Calculated properties

With PBE, we obtain for Cr6Co16Si7 (I4/mmm) a formation energy of -0.24 eV/atom. With LDA, we obtain for Ge2VSbTe5 (P3m1) (remark: doubtful: it includes the strain energy of another functional's geometry) a formation energy of -0.07 eV/atom.